hydrogen-terminated silicon (111) surface (one H per topmost atom) after uptake of 5.2 HF per square nanometer, recoil ejection of F from the surface, kick along the outward normal to the F atom, which has 1 F-Si bond to the surface and is outermost, 1.15 nm² cell at 0 K by DFT (r2SCAN) (remark: Bader's method divides the host's own bonds unreliably) -> avg. Bader charge (bonded Si neighbors, pre-kick) 2.08 e